Q: What does PBEsol ΔSCF on r2SCAN+rVV10 geometries give for a surface Cu atom (bonded to 9 Cu, and to Cl and Al of the adsorbate; 0.1 Å above the adsorbate-free surface's top heavy atom) beside the adsorbed product of the step AlCl3 → AlCl2* + Cl* on pristine copper (111) substrate (surface coverage 1.14 nm⁻²) (remark: its lab check passed, but had no case like this; the product may have lower forms)?
A: The E_B(Cu 2p3/2) (E_F = 0, calibrated to one experimental line) is 932.54 eV and the Cu 2p3/2 CLS relative to the substrate component is -0.27 eV.